DFT results

## orthorhombic AlInAsSb (No. 25), uniaxially strained by +3.6% along [001]
MACE-MPA-0+D3(BJ) (machine-learned potential) results
volume: 29 Å³ per atom